Simulation summary

| compound | space group | case | theory | remark | calculated band gap [eV] |
|---|---|---|---|---|---|
| rhombohedral ordered Cd₀.₂₅Hg₀.₇₅S | R3m, no. 160 | +0.8% uniaxial strain along [1-100] | DFT (r2SCAN) | doubtful: the gap is so narrow that the bands may be crossed or inverted | 0.08 |
| tetragonal ordered Ba₀.₅Sr₀.₅AgTeF | P4mm, no. 99 | - | CAM-B3LYP | - | 4.85 |
| cubic Nb1 O6 Sr2 Zr1 | Fm3̄m, no. 225 | - | PBEsol+U | - | 0.00 |
| cubic Co1 Fe1 Si1 Ti1 | F4̄3m, no. 216 | - | PBEsol+DMFT | - | 0.00 |